Within DFT-r2SCAN, FPt32Si16 (P4/mmm) (ISPIN = 1) is found to have a heat of formation of -0.8 eV per atom.
Sc17AlIr6O36 (P1) was studied in r2SCANh, where its heat of formation equals -3.0 eV per atom.
Within DFT-r2SCAN, InY2 (P63/mmc) is found to have a heat of formation of -0.5 eV per atom.
Within DFT-r2SCAN, B2 CaCd is found to have a heat of formation of -0.4 eV per atom.
In the lab, O2Ti (P42/mnm) shows a formation enthalpy of -944 kJ/mol (rutile, 298 K). Within r2SCAN+U, rutile O2Ti (P42/mnm) is found to have a heat of formation of -3.3 eV per atom.
CaO4Y (Cm) was studied in r2SCAN+rVV10, where its heat of formation equals -2.6 eV per atom.
Experiment gives MoSe2 (P63/mmc) a formation enthalpy of -234.4 kJ/mol (298 K, fluorine combustion calorimetry). Within r2SCAN+rVV10, 3R-MoSe2 is found to have a heat of formation of -0.8 eV per atom.
Within DFT-r2SCAN, Al7CoF48Sc8 (R-3) is found to have a heat of formation of -4.0 eV per atom.
Within DFT-r2SCAN, Pb15Zr16TaO48 (P1) is found to have a heat of formation of -2.7 eV per atom.
Within DFT-r2SCAN, ordered Ba0.2Sr0.4Ca0.4F2 (R-3m) is found to have a heat of formation of -4.2 eV per atom.
Within DFT-HSE06, Lu2MnO6Ti (P21/c) is found to have a heat of formation of -3.2 eV per atom.
Within DFT-r2SCAN, IrNiSr (Imma) is found to have a heat of formation of -0.2 eV per atom.
AgNiTi4 (P4/mmm) (ISPIN = 1) was studied in DFT-r2SCAN, where its heat of formation equals -0.2 eV per atom.
CuSScSe (C2/m) was studied in r2SCAN+rVV10, where its heat of formation equals -1.4 eV per atom.
Within DFT-r2SCAN, Hg2O3Zn (Cmc21) is found to have a heat of formation of -0.7 eV per atom.
ordered Hg0.25Zn0.75Te (Pmn21) was studied in r2SCAN+rVV10, where its heat of formation equals -0.4 eV per atom.
Within DFT-r2SCAN, La2PtSi (Amm2) is found to have a heat of formation of -1.0 eV per atom.
Cl6Li3Sc (C2) was studied in DFT-r2SCAN, where its heat of formation equals -2.2 eV per atom.
Al3Ga2Ta2Zn (P-4m2) was studied in DFT-r2SCAN, where its heat of formation equals -0.3 eV per atom.
When BaCO3 (Pnma) is measured, the formation enthalpy is -1216.3 kJ/mol (witherite, 298 K). witherite (BaCO3) (Pnma) was studied in DFT-r2SCAN, where its heat of formation equals -2.5 eV per atom.
Within r2SCAN+U, F10Mn3Rb4 (I4/mmm) is found to have a heat of formation of -3.0 eV per atom.
Ga3Y5 (P63/mcm) was studied in DFT-r2SCAN, where its heat of formation equals -0.6 eV per atom.
A-site-ordered perovskite CaCu3O12Ru4 was studied in DFT-r2SCAN, where its heat of formation equals -1.3 eV per atom.
Ca5O6Zn (C2/m) was studied in r2SCAN+rVV10, where its heat of formation equals -3.0 eV per atom.